First-principles data

According to PET-OMat-S (machine-learned potential), In5Ga2AsSb6 (R3m) has a lowest Γ-point phonon frequency excluding acoustic modes (imaginary reported as negative) of 19.00 cm^-1.

According to MACE-MPA-0 (machine-learned potential), rock-salt ScN (Fm-3m) (+1% biaxial strain in the (001) plane, other dimensions held) has a lowest Γ-point phonon frequency excluding acoustic modes (imaginary reported as negative) of 261.4 cm^-1.

At the PET-OMat-S (machine-learned potential) level, MnPtFe4 (Cmmm) shows a lowest Γ-point phonon frequency excluding acoustic modes (imaginary reported as negative) of 72.24 cm^-1.

According to GFN1-xTB (tight binding), Pb4HgTe5 (C2/m) has a lowest Γ-point phonon frequency excluding acoustic modes (imaginary reported as negative) of 54.93 cm^-1.